First-principles data

formula & symmetry & case & theory & DOS near E$_F$ (about ±0.2 eV) [states/eV per atom] \\
\hline
hexagonal AlCrNbC & P$\bar{6}$m2 & ε$_{biax}$ = +0.8% in the (11$\bar{2}$0) plane & MS2 & 0.556 \\